Computed values

Au-Ag-Sn compound Au₂AgSn (P-6m2) / DFT (r2SCAN) / density of states within about 0.2 eV of the Fermi level: 0.452 states/eV per atom / mean Fermi velocity: 8.486 10⁵ m/s / Drude plasma energy (mean over directions): 7.249 eV / Drude plasma energy (in the basal plane): 7.208 eV / Drude plasma energy (along c): 7.330 eV / resistivity times mean free path, ρλ (mean over directions): 9.673 10⁻¹⁶ Ω m²
TaMo2 (I4/mmm) / DFT (PBEsol) / density of states within about 0.2 eV of the Fermi level: 0.424 states/eV per atom / mean Fermi velocity: 7.898 10⁵ m/s / shear modulus (Hill average): 116.5 GPa / Young's modulus (Hill average): 304.1 GPa / elastic constant C11: 456.7 GPa / elastic constant C12: 161.8 GPa
CaP₆ (calcium phosphide) (Pm-3m) / DFT-LDA / density of states within about 0.2 eV of the Fermi level: 0.510 states/eV per atom
Al-Pt compound AlPt (Pm-3m), on the lattice of ScPt / DFT (PBE) / density of states within about 0.2 eV of the Fermi level: 0.407 states/eV per atom
rocksalt YAs / DFT (PBE) / density of states within about 0.2 eV of the Fermi level: 0.114 states/eV per atom / Drude plasma energy (mean over directions): 2.483 eV / resistivity times mean free path, ρλ (mean over directions): 57.10 10⁻¹⁶ Ω m²
Ti2AlN (P63/mmc), at 10 GPa / WC / density of states within about 0.2 eV of the Fermi level: 0.437 states/eV per atom
B2 LaMg / rSCAN / density of states within about 0.2 eV of the Fermi level: 1.024 states/eV per atom / mean Fermi velocity: 3.456 10⁵ m/s
ordered GaAs₀.₇₅Sb₀.₂₅ (P3m1), on the lattice of Al4As3Sb / DFT (PBEsol) / density of states within about 0.2 eV of the Fermi level: 0.028 states/eV per atom